Calculated properties

crystal  space group  case  theory  remark  result
tetragonal Sc2PN  #123  -  r²SCAN  -  electronic DOS in a window of about ±0.2 eV centered on the Fermi energy 0.060 states/eV per atom
tetragonal CuTa2  #140  -  MS-PBEl  -  electronic DOS in a window of about ±0.2 eV centered on the Fermi energy 0.696 states/eV per atom
monoclinic Nb2VN3  #8  -  AM05  -  electronic DOS in a window of about ±0.2 eV centered on the Fermi energy 0.171 states/eV per atom
B11 AuTi  #129  -  PBEsol  -  electronic DOS in a window of about ±0.2 eV centered on the Fermi energy 0.523 states/eV per atom; average electron speed at the Fermi level 4.238 10⁵ m/s; arithmetic mean of the Voigt and Reuss shear moduli 71.18 GPa; VRH-averaged elastic modulus E 186.3 GPa; c11 208.1 GPa; c12 141.0 GPa
hexagonal FeB  #187  -  HSE06  -  electronic DOS in a window of about ±0.2 eV centered on the Fermi energy 0.270 states/eV per atom; average electron speed at the Fermi level 5.741 10⁵ m/s
rhombohedral Pb4SiGe3  #160  same cell size and shape as Sn4SiGe3  HISS  -  electronic DOS in a window of about ±0.2 eV centered on the Fermi energy 0.131 states/eV per atom
trigonal ZrWS2Se2  #156  same cell size and shape as WVS2Se2  PBEsol+SOC  -  electronic DOS in a window of about ±0.2 eV centered on the Fermi energy 0.348 states/eV per atom
tetragonal TiSb2  #139  -  MS1  -  electronic DOS in a window of about ±0.2 eV centered on the Fermi energy 0.610 states/eV per atom; average electron speed at the Fermi level 5.529 10⁵ m/s
CsNaMoCl6  P312  -  PBEsol  -  electronic DOS in a window of about ±0.2 eV centered on the Fermi energy 0.815 states/eV per atom; spin polarization around the Fermi energy 100 %; maximum atom-resolved spin moment 1.427 Bohr magnetons
Zr3In  P63/mmc  -  MS1  -  electronic DOS in a window of about ±0.2 eV centered on the Fermi energy 0.904 states/eV per atom
cubic Au5Ca  #216  same cell size and shape as SrAu5  LDA  doubtful  electronic DOS in a window of about ±0.2 eV centered on the Fermi energy 0.323 states/eV per atom
AgCuMn2O4  P-6m2  -  r²SCAN  not the ground state  electronic DOS in a window of about ±0.2 eV centered on the Fermi energy 0.401 states/eV per atom; spin polarization around the Fermi energy 100 %; maximum atom-resolved spin moment 3.651 Bohr magnetons
tetragonal AuPd2V  #123  -  HSE06  -  electronic DOS in a window of about ±0.2 eV centered on the Fermi energy 0.698 states/eV per atom; average electron speed at the Fermi level 4.687 10⁵ m/s; arithmetic mean of the Voigt and Reuss shear moduli 45.44 GPa; VRH-averaged elastic modulus E 125.6 GPa; c11 272.1 GPa; c12 134.1 GPa
infinite-layer SrCuO2  P4/mmm  +0.8% biaxial strain in the (001) plane  LDA  -  electronic DOS in a window of about ±0.2 eV centered on the Fermi energy 0.175 states/eV per atom; average electron speed at the Fermi level 6.834 10⁵ m/s; E_strain 1.987 meV per atom; mean in-plane stress σ∥ (positive = tensile) 3.159 GPa
hexagonal MoRu4Nb  #187  -  rMS-RPBEl  doubtful: the average over energy may be far from the value at the Fermi level itself, and can even change the other way  electronic DOS in a window of about ±0.2 eV centered on the Fermi energy 0.444 states/eV per atom
hexagonal Ti2ScB6  #191  -  HSE06  -  electronic DOS in a window of about ±0.2 eV centered on the Fermi energy 0.150 states/eV per atom
tetragonal In2Ni2Sr  #139  -  LDA  -  electronic DOS in a window of about ±0.2 eV centered on the Fermi energy 0.680 states/eV per atom
trigonal Zr2La3N4  #164  -  r²SCAN  -  electronic DOS in a window of about ±0.2 eV centered on the Fermi energy 0.412 states/eV per atom
tetragonal MgCaBa  #107  -1% (110) biaxial strain  HSE06  -  electronic DOS in a window of about ±0.2 eV centered on the Fermi energy 0.944 states/eV per atom; average electron speed at the Fermi level 3.322 10⁵ m/s; E_strain 1.031 meV per atom; mean in-plane stress σ∥ (positive = tensile) -0.388 GPa
tetragonal Au2ScYMg  #119  -  r²SCAN  -  electronic DOS in a window of about ±0.2 eV centered on the Fermi energy 0.826 states/eV per atom
monoclinic InZnCa  #12  -  WC  -  electronic DOS in a window of about ±0.2 eV centered on the Fermi energy 0.369 states/eV per atom
InGaAsSb  R3m  -  HSE06  -  electronic DOS in a window of about ±0.2 eV centered on the Fermi energy 0.044 states/eV per atom
SrMgPdZn  R3m  -  BEEF-vdW  -  electronic DOS in a window of about ±0.2 eV centered on the Fermi energy 0.528 states/eV per atom; average electron speed at the Fermi level 6.246 10⁵ m/s
GdFe2Si2  I4/mmm  -  PBEsol+SOC  -  electronic DOS in a window of about ±0.2 eV centered on the Fermi energy 0.924 states/eV per atom; maximum atom-resolved spin moment 6.768 Bohr magnetons; maximum on-site orbital magnetic moment (absolute value) 0.021 Bohr magnetons